Simulation summary

formula, space group, system, theory, result
BiIn2SbS4, C2/m, -, DFT (PBEsol), average distance from S to its 6 nearest neighbors 2.891 angstrom
Cd4TeSSe2, P2/m, "m/n superlattice, m = 2, n = 2", DFT (PBE), average distance from S to its 6 nearest neighbors 2.965 angstrom; average distance from Te to its 6 nearest neighbors 2.993 angstrom